First-principles data

α-quartz SiO2(0001) with 9.7 geminal silanols per nm², C atom (in a molecule with no bond to the surface; bonded to 3 H and N; one of 2 alike) of intact adsorbed HNMe2, coverage 0.70 per nm²
functional: r2SCAN ΔSCF on r2SCAN+rVV10 geometries
remark: not checked against measurements
core-level C 1s binding-energy shift (relative to C bonded to 3 H and N in gaseous HNMe2): 0.95 eV
initial-state part of the C 1s shift (relative to C bonded to 3 H and N in gaseous HNMe2): 1.76 eV
final-state (screening) part of the C 1s shift (relative to C bonded to 3 H and N in gaseous HNMe2): -0.81 eV

0.25 ML O(hcp)/Ru(0001)-(2×2), C atom (bonded to 3 H and N; C-N 1.45 Å; one of 2 alike) of intact adsorbed SiMe2(NMe2)2, 0.99 nm⁻² coverage
functional: PBEsol ΔSCF on r2SCAN+rVV10 geometries
remark: not checked against measurements; the hole is probably overscreened in this small cell
core-level C 1s binding-energy shift (relative to C bonded to 3 H and N in gaseous SiMe2(NMe2)2, after adding the adsorbate-free surface's work function): -0.10 eV

O-covered Mo(110) (0.50 ML, threefold sites, 2×1), C atom (bonded to H, 2 C and Hf; one of 10 alike) of intact adsorbed HfCp2Me2, 0.89 nm⁻² coverage
functional: r2SCAN ΔSCF on r2SCAN+rVV10 geometries
remark: not checked against measurements; at best metastable, as a reacted form is lower; the hole is probably overscreened in this small cell; a charge-transfer final state, so the main line may lie higher
core-level C 1s binding-energy shift (relative to C bonded to H, 2 C and Hf in gaseous HfCp2Me2, after adding the adsorbate-free surface's work function): 0.33 eV
final-state (screening) part of the C 1s shift (relative to C bonded to H, 2 C and Hf in gaseous HfCp2Me2, after adding the adsorbate-free surface's work function): -1.49 eV

alpha-Al2O3, Si atom occupying an Al lattice site paired with a C atom occupying an O lattice site, charge -1, atom: C with 1 Si at 1.72 Å and 3 Al at 1.86 to 1.93 Å, part of the defect
functional: PBEsol ΔSCF on r2SCAN geometries
remark: such values missed their lab check; less sure, as charge may have moved towards the hole
core-level C 1s binding-energy shift (relative to C on Al's site at charge +1): -12.12 eV

Si(111), with one H on each top Si atom, C atom (in C9H24HfN3; bonded to 3 H and N; one of 3 alike) of the adsorbed product of the step Si-H* + Hf(NEtMe)4 → Si-Hf(NEtMe)3* + HNEtMe, coverage 0.87 per nm²
functional: HSE06 ΔSCF on r2SCAN+rVV10 geometries
remark: not checked against measurements; the product may have lower forms
core-level C 1s binding-energy shift (relative to C bonded to 3 H and N in gaseous Hf(NEtMe)4): -0.12 eV

bare m-HfO2(-111) surface, C atom (in C2H5S; bonded to 3 H and C) of reacted EtSH (split into C2H5S (on Hf) and H (on O)), 0.76 nm⁻² coverage
functional: PBEsol ΔSCF on r2SCAN+rVV10 geometries
remark: not checked against measurements; other products may be lower
core-level C 1s binding-energy shift (relative to C bonded to 3 H and C in gaseous EtSH): -1.06 eV